Calculated properties

According to DD-PBE0, K2CaBr4 (potassium calcium bromide) (I4/mmm) (on the lattice of Rb2CaBr4) has a calculated band gap of 6.68 eV.